Computed values

Fe9Rh7 (Pm-3m)
functional: r²SCAN
log-log slope of magnetic moment versus volume: 0.38
bulk modulus: 203 GPa